{"formula": "gallium arsenide (GaAs)", "case": "As-on-Ga antisite defect (As_Ga)", "xc": "DD-RSH-CAM", "emission linewidth at room temperature for hole capture by the 0 charge state [eV]": 0.24}
{"formula": "cubic Mg₃Si₆P₈", "sg": "P4₃32, #212", "case": "O dopant on a P site (O_P), site 24e at 0.11 0.14 0.38", "xc": "r2SCAN with HSE06 band edges", "emission linewidth at room temperature for hole capture by the -1 charge state [eV]": 0.49}
{"formula": "γ-silicon nitride", "sg": "Fd3̄m, #227", "case": "N-on-Si antisite defect (N_Si), site 8a at 0.12 0.12 0.12", "xc": "r2SCAN with HSE06 band edges", "remark": "further charges may be stable", "emission linewidth at room temperature for hole capture by the -1 charge state [eV]": 0.64}
{"formula": "orthorhombic CdSbS₂Cl", "sg": "Pnma, #62", "case": "Te dopant on a Sb site (Te_Sb)", "xc": "r2SCAN with HSE06 band edges", "emission linewidth at room temperature for hole capture by the 0 charge state [eV]": 0.49}
{"formula": "tetragonal ordered Mg₀.₂Cd₀.₈S", "sg": "I4̄, #82", "case": "S interstitial (Sᵢ)", "xc": "r2SCAN+rVV10 with HSE06 band edges", "emission FWHM at room temperature for electron capture in charge state +1 [eV]": 0.39}
{"formula": "triclinic K₂Au₂SnS₄", "sg": "P1̄, #2", "case": "N dopant on a S site (N_S), site 2i at 0.28 0.41 0.78", "xc": "r2SCAN+rVV10 with HSE06 band edges", "emission linewidth at room temperature for hole capture by the -1 charge state [eV]": 0.40}
{"formula": "tetragonal BaLa₂PtO₅", "sg": "P4/mbm, #127", "case": "La vacancy (V_La)", "xc": "r2SCAN with HSE06 band edges", "remark": "further charges may be stable", "emission FWHM at room temperature for electron capture in charge state -2 [eV]": 0.52}
{"formula": "triclinic niobium pentoxide (Nb₂O₅)", "sg": "P1, #1", "case": "O vacancy (V_O), site 1a at 0.86 0.31 0.41", "xc": "r2SCAN with HSE06 band edges", "remark": "further charges may be stable", "emission linewidth at room temperature for hole capture by the +1 charge state [eV]": 0.66}